Calculated properties

Formula	Space group	Case	Functional	Remark	Result	lab value
magnesium zinc oxide (Mg4Zn3O7)	C2/m, monoclinic	Cl on the O site (ClO) (site 4 of 4), 1 of 21 replaced	SevenNet-0 (machine-learned potential)	-	ΔE_sub 4.05 eV	-
intermetallic PtCuSn2	Pnnm, orthorhombic	(010) surface plane, thickness t = 3.6 Å	MACE-MPA-0 (machine-learned potential)	-	specific surface energy 0.67 J/m²	-
Sb2Se2Te	R-3m, rhombohedral	two-dimensional crystal, 1-layer	PBE+D3(BJ)	-	VBM depth below vacuum 5.43 eV	-
orthorhombic tridymite (silica)	C222_1, orthorhombic	(110) surface plane, thickness t = 13.1 Å	HSE06@PBE	-	VBM depth below vacuum 7.79 eV	SiO2 (amorphous): ionisation energy = 9.4 eV
brucite MgH2O2	P-3m1, trigonal	two-dimensional crystal, 5 layers thick	HSE06@PBE	-	calculated E_g (direct) 5.045 eV	-
tetragonal strontium magnesium tungstate	-	(100) surface plane, thickness t = 11.1 Å	r2SCAN meta-GGA	-	specific surface energy 1.51 J/m²	-
NaBeAs	P63/mmc	(11-20) surface, 7.6 Å film	BLYP	-	VBM depth below vacuum 4.27 eV	-
intermetallic Au5Sn	R32, rhombohedral	-	PBE+D3(BJ)	-	electronic density of states near the Fermi level (within about 0.4 eV) 0.271 states/eV per atom	-
Na12Zn2SeS7	P3m1, trigonal	-	r2SCAN meta-GGA	-	average electron effective mass 0.29 m₀	-
GeSiC2	R3m, rhombohedral	neutral Ge antisite on the C site (GeC) (next to 1 Ge and 3 Si), 28-atom simulation cell, with respect to the elemental phases	DFT (PBE)	doubtful: it includes the strain energy of another functional's geometry	ΔE_f 3.51 eV	-
PdTe2	P-3m1	under -1% of biaxial strain in the (0001) plane	DFT (PBEsol)	-	length of lattice vector a 3.998 Å; c-axis lattice parameter 5.135 Å	unstrained PdTe2 (merenskyite, P-3m1): a = 4.037, c = 5.132 Å
α-sodium metavanadate	-	(001) surface plane, thickness t = 8.3 Å	DFT (PBEsol)	-	VBM depth below vacuum 6.93 eV	-